First-principles data

orthorhombic BaNiPb₂ in Cmcm (under uniaxial strain of +1% in the [100] direction, other dimensions fixed) was studied in PBEsol, where its density of states within about 0.2 eV of the Fermi level equals 0.689 states/eV per atom, its energy relative to the unstrained cell equals 0.635 meV/atom and its uniaxial stress, positive in tension equals 0.705 GPa.
Within PBEsol, Mn6BSi2 in P-62m (spins alternating (0001) planes) is found to have a density of states within about 0.2 eV of the Fermi level of 0.794 states/eV per atom, a spin polarisation near the Fermi level of 53.92 %, a largest spin moment on one atom of 2.011 μB and an energy relative to the ferromagnetic start of 0.00 meV per Mn atom.
Within LDA, hexagonal AlB₂ in P6/mmm ([11-20], [1-100] shear strain component = +3.6%) is found to have a density of states within about 0.2 eV of the Fermi level of 0.121 states/eV per atom, an energy relative to the unstrained cell of 8.380 meV/atom and a shear stress of 8.948 GPa.
Within PBEsol, hexagonal Rh₅Pt in P-62m (in the Pd₅Pt lattice) is found to have a density of states within about 0.2 eV of the Fermi level of 1.860 states/eV per atom, a shear modulus (Hill average) of 87.05 GPa, a Young's modulus (Hill average) of 229.4 GPa, an elastic constant C11 of 393.7 GPa, an elastic constant C12 of 127.6 GPa and an elastic constant C13 of 136.1 GPa.